Computed values

[r2SCAN+rVV10] magnesium mercury aluminum telluride (Mg₄HgAl₂Te₈) (space group I4̄m2): minimum directional electron effective mass = 0.16 m₀, maximum directional electron effective mass = 0.19 m₀, interband spacing to the next-higher band at the electron band edge = 0.73 eV, closest approach in energy of the next band to the lowest conduction band in the vicinity of the CBM = 0.69 eV, absolute CBM offset between spin channels = 0.00 eV, minimum eigenvalue of the hole effective-mass tensor = 1.76 m₀